When Cd substituting for Ir in IrCuAl2 in Cmme (1 in 8) is calculated with r2SCAN meta-GGA (remark: doubtful: two programs disagree under PBEsol), the energy of substitution is 4.88 eV.
When an O dopant on a N site (O$_{N}$) (next to 3 Ta and 3 V) in TaNbV$_2$N$_4$ in P-6m2 (1/16 substitution) is calculated with vdW-DF-cx (remark: doubtful: it includes the strain energy of another functional's geometry), the energy of substitution is -0.74 eV.
We ran GAM on Fe$_4$Ni$_3$Pt$_3$Cu$_2$ in I4/mmm and found that its net magnetization is 1.21 μB per atom.
We ran DFT (PBEsol) on the neutral Ag self-interstitial (Ag$_{i}$) in Au$_6$AgSn in P-6m2 (24 atoms per supercell, pure elements as reference) and found that its ΔE$_f$ is 2.25 eV.